Computed values

When an Al atom (bonded to 5 O at 1.76 to 2.12 Å; 5.0 Å into the amorphous Al2O3 from the electrode's outer plane) in a stack of metal-insulator-metal stack (amorphous Al2O3, TaN(001) electrodes) is calculated with LAK ΔSCF on r2SCAN geometries (remark: atoms' shifts narrowly missed their lab check; one small model of the interface; the stack has a lower, rebuilt form; the shift's zero is unsure by a few tenths of an eV; the frozen core made Al's shifts 12% off in test molecules), the core-level Al 2p binding-energy shift (relative to the mean line 3 to 5.5 Å from the metal in the amorphous Al2O3) is 0.30 eV. When an In_Zn-Al_Zn pair in zinc-blende ZnSe in F-43m (charge 0, atom: Al with 4 Se at 2.45 to 2.58 Å and 1 In at 2.76 Å, part of the defect) is calculated with PBEsol ΔSCF on r2SCAN geometries (remark: such values missed their lab check, which had only other elements), the core-level Al 2p binding-energy shift (relative to Al on Zn's site at charge +1) is -0.70 eV. We ran PBEsol ΔSCF on HSE06 geometries on an Al atom (bonded to 4 O at 1.72 to 1.80 Å; 2.0 Å from the defect's centre; 3.2 Å into the amorphous Al2O3 from the interface) at an O vacancy with added 2 H (charge +4; 2.4 Å into the amorphous Al2O3 from the interface) in a stack of Al2O3 on SiO2 (both amorphous) (remark: atoms' shifts narrowly missed their lab check; one small model of the interface; includes a wider rearrangement of the stack; an unsure alignment; atoms move off their sites; the passivant doesn't stay bonded at the defect; the frozen core made Al's shifts 12% off in test molecules) and found that its core-level Al 2p binding-energy shift (relative to the same atom without the defect) is 2.20 eV, its initial-state part of the Al 2p shift (relative to the same atom without the defect) is 2.21 eV and its final-state (screening) part of the Al 2p shift (relative to the same atom without the defect) is -0.01 eV. When an Al atom (bonded to 4 O at 1.68 to 1.77 Å; 3.4 Å from the defect's centre; 1.5 Å into the amorphous Al2O3 from the interface) at In on Al's site (charge 0; 0.9 Å into the amorphous Al2O3 from the interface) in a stack of Al2O3 on InGaZn4O7 (both amorphous) is calculated with r2SCAN ΔSCF on HSE06 geometries (remark: atoms' shifts narrowly missed their lab check; one small model of the interface; the frozen core made Al's shifts 12% off in test molecules), the core-level Al 2p binding-energy shift (relative to the same atom without the defect) is -0.27 eV.